First-principles data

Within r2SCAN, the neutral tin vacancy (V(Sn)) (site 1 of 2) in Ge1 Si5 Sn2 (R3m) (32-site supercell, all Δμ = 0 relative to the elemental phases) is found to have a formation enthalpy of 1.7 eV.

The neutral nitrogen vacancy (V(N)) (site 2 of 2) in C1 N3 Ti4 (P4/mmm) (32-site supercell, all Δμ = 0 relative to the elemental phases) was studied in SevenNet-0 (machine-learned potential), where its formation enthalpy equals 2.9 eV.

A neutral interstitial lithium atom (Li(i)) in O2 Zr1 (P42/nmc) (O-rich case, periodic cell with 24 atoms) was studied in r2SCAN+rVV10, where its formation enthalpy equals 1.9 eV.

Within LDA, a neutral Se-on-Sn antisite (next to 6 Se) in Sn2SSe3 (P3m1) (24-atom cell, from the pure elements) (remark: doubtful: it includes the strain energy of another functional's geometry) is found to have a formation enthalpy of 1.5 eV.

A neutral O vacancy (site 4 of 4) in Ba3HfPb2O9 (P4/mmm) (30-atom cell, from the pure elements) was studied in PBEsol (remark: doubtful: two programs disagree under PBEsol), where its formation enthalpy equals 3.7 eV.

Within PET-OMat-S (machine-learned potential), a neutral Nb vacancy in a sheet of NbS2 (36-atom cell, Nb-rich) is found to have a formation enthalpy of 5.5 eV.

The neutral oxygen vacancy (V(O)) (site 5 of 6) in Hf3 O8 Zr1 (Pmm2) (24-site supercell, all Δμ = 0 relative to the elemental phases) was studied in PW91 (remark: doubtful: it includes the strain energy of another functional's geometry), where its formation enthalpy equals 5.9 eV.

The neutral selenium vacancy (V(Se)) in S3 Se1 W2 (P3m1) (24-site supercell, all Δμ = 0 relative to the elemental phases) was studied in PBE+D3(BJ), where its formation enthalpy equals 2.8 eV.

Within r2SCAN+rVV10, a neutral Mg-on-Si antisite in Mg2SiO4 (Fd-3m) (56-atom cell, from the pure elements) (remark: doubtful) is found to have a formation enthalpy of 7.5 eV.

Within PBE+D3(BJ), neutral antisite silver on the copper sublattice (Ag(Cu)) in Ag1 Br2 Cu1 (P-4m2) (32-site supercell, all Δμ = 0 relative to the elemental phases) (remark: doubtful: it includes the strain energy of another functional's geometry) is found to have a formation enthalpy of -0.3 eV.

The neutral antimony vacancy (V(Sb)) (5-fold site) in S3 Sb2 (C2/m) (Sb-rich case, periodic cell with 30 atoms) was studied in SevenNet-0 (machine-learned potential) (remark: doubtful: it includes the strain energy of another functional's geometry), where its formation enthalpy equals 1.0 eV.

The neutral oxygen vacancy (V(O)) (site 2 of 3) in O5 Ta2 (Cmmm) (-1% biaxial (001) strain, 28-atom supercell, Ta-rich conditions) was studied in SevenNet-0 (machine-learned potential), where its formation enthalpy equals 1.8 eV.

Within MACE-MPA-0 (machine-learned potential), the neutral titanium vacancy (V(Ti)) in C4 Ta3 Ti1 (Pm-3m) (32-site supercell, all Δμ = 0 relative to the elemental phases) is found to have a formation enthalpy of 5.1 eV.

Within MACE-MPA-0 (machine-learned potential), a neutral O interstitial in MgO (Fm-3m) (54-atom cell, Mg-rich) is found to have a formation enthalpy of 7.8 eV.

The neutral nickel vacancy (V(Ni)) in Cu1 Ni2 Zn1 (Fm-3m) (32-site supercell, all Δμ = 0 relative to the elemental phases) was studied in PBEsol, where its formation enthalpy equals 1.0 eV.

Neutral antisite zirconium on the hafnium sublattice (Zr(Hf)) in C2 Hf1 Zr1 (P4/mmm) (32-site supercell, all Δμ = 0 relative to the elemental phases) was studied in PET-OMat-S (machine-learned potential), where its formation enthalpy equals 0.2 eV.

A neutral Al-on-Ir antisite in B2 AlIr (Pm-3m) (32-atom cell, Ir-rich) was studied in PBE (remark: doubtful: it includes the strain energy of another functional's geometry), where its formation enthalpy equals 4.0 eV.

A neutral B vacancy (site 1 of 3) in YB4 (P4/mbm) (40-atom cell, Y-rich) was studied in r2SCAN, where its formation enthalpy equals 2.1 eV.

Within PBE, a neutral interstitial copper atom (Cu(i)) in B1 Ga1 P2 (R3m) (+1.6% equibiaxial strain in (0001) ∥ cubic {111}, supercell size: 28 atoms, pure elemental reservoirs) is found to have a formation enthalpy of 1.9 eV.

Within PBEsol, a neutral interstitial hydrogen atom (H(i)) in F6 K2 Pt1 (P-3) (27-site supercell, all Δμ = 0 relative to the elemental phases) is found to have a formation enthalpy of 0.3 eV.

A neutral Si vacancy (7-fold site) in Al8C3Si3 (P-1) (28-atom cell, from the pure elements) was studied in PBEsol+D3 (remark: doubtful: it includes the strain energy of another functional's geometry), where its formation enthalpy equals 0.4 eV.

The neutral aluminum vacancy (V(Al)) (site 1 of 3) in Al2 O3 (R-3) (Al-rich case, periodic cell with 40 atoms) was studied in PBE, where its formation enthalpy equals 11.9 eV.

Within PBE, a neutral Zn vacancy in Mg3ZnO4 (Pm-3m) (32-atom cell, from the pure elements) is found to have a formation enthalpy of 3.7 eV.

The neutral oxygen vacancy (V(O)) (3-fold site) in Na2 Nb1 O6 Sb1 (R3) (40-site supercell, all Δμ = 0 relative to the elemental phases) was studied in r2SCAN (remark: doubtful: it includes the strain energy of another functional's geometry), where its formation enthalpy equals 4.1 eV.